| formula | case | theory | remark | result |
|---|---|---|---|---|
| Q³ α-cristobalite SiO2(101) surface (4.9 SiOH nm⁻²) | band of the O-H stretch of OH bonded to Si (one mode per cell) at the reacting site after the step O-HfCl3* + tBuOH → O-HfCl2(OtBu)* + HCl (earlier: HfCl4 binds at O-H and loses Cl as HCl), A_cell = 1.6 nm² | r²SCAN+rVV10 | the product may have lower forms | average interatomic distance in the bonds that stretch 0.962 Å; longitudinal interatomic force constant (Cartesian IFC) of the bond 50.0 eV/Å² |
| clean Si(111)-2×2 with adatoms | band of the Si-Si stretch of SiH bonded to two Cl and Si (mixed with the symmetric Si-Cl stretch of Cl bonded to Si; motion of the slab's own bonds; one mode per cell) at the reacting site after the step SiH2Cl2(g) → SiHCl2* + H* (at an adatom and the nearest rest atom (bare Si and bare Si)), 1.5 nm² cell | DFT-PBEsol | the product may have lower forms | average interatomic distance in the bonds that stretch 2.350 Å |
| Al(111) with no preadsorbed species | band of the Al-Mo stretch of Mo bonded to three Al, two Cl and two O (mixed with the motion of the slab's own bonds; one mode per cell) at the reacting site after the step MoO2Cl2 → MoO2Cl* + Cl*, A_cell = 1.1 nm² | r²SCAN+rVV10 | the product may have lower forms | average interatomic distance in the bonds that stretch 2.596 Å; longitudinal interatomic force constant (Cartesian IFC) of the bond 4.8 eV/Å² |
| hydroxyl-terminated monoclinic HfO2(-111) with 2.3 terminal and 2.3 bridged OH per nm² | band of the antisymmetric Hf-O stretch of O bonded to three Hf and Mo (mixed with the Mo-O stretch of O bonded to three Hf and Mo; the highest in wavenumber of 3 such; one mode per cell) at the reacting site after the step O-MoF5* + H2O → O-MoF4(OH)* + HF (earlier: MoF6 binds at O-H and loses F as HF), A_cell = 1.3 nm² | r²SCAN+rVV10 | other bonds also changed, which the equation doesn't show; the product may have lower forms | average interatomic distance in the bonds that stretch 2.268 Å; longitudinal interatomic force constant (Cartesian IFC) of the bond 1.1 eV/Å² |
| amorphous Al2O3 with 7.2 OH per nm² | band of the O-H stretch of hydrogen-bonded OH bonded to two Al (the lower in wavenumber of 2 such; one mode per cell) at the reacting site after the step O-H* + HfCl4 → O-HfCl3* + HCl, 1.1 nm² cell | rev-vdW-DF2 | one small patch, and a learned potential made the glass; other bonds also changed, which the equation doesn't show; the product may have lower forms | average interatomic distance in the bonds that stretch 1.026 Å |
| β-phase Si3N4 (0001) surface with areal densities of 6.0 NH2/nm² and 6.0 NH/nm² | band of the antisymmetric C-H stretch of CH2 bonded to C and Si (one mode per cell) at the reacting site after the step N-H* + Si(nPr)(OMe)3 → N-Si(nPr)(OMe)2* + MeOH, A_cell = 1.5 nm² | r²SCAN+rVV10 | the product may have lower forms | average interatomic distance in the bonds that stretch 1.100 Å; longitudinal interatomic force constant (Cartesian IFC) of the bond 28.4 eV/Å² |
| a-InGaZnO4 terminated by OH at an areal density of 6.9 nm⁻² | band of the O-H stretch of OH bonded to Al and In (one mode per cell) at the reacting site before the step O-H* + O-AlMe2* → (O)2AlMe* + CH4 (earlier: AlMe3 monomer binds at O-H and loses Me as CH4), A_cell = 1.2 nm² | DFT-PBEsol | one small patch, and a learned potential made the glass | average interatomic distance in the bonds that stretch 0.970 Å |
| Ir(111) with no preadsorbed species | band of the symmetric Ru-O stretch of O bonded to Ir and Ru (one mode per cell) at the reacting site after the step RuO4 → RuO3* + O*, A_cell = 1.0 nm² | DFT-PBEsol | the product may have lower forms | average interatomic distance in the bonds that stretch 1.809 Å |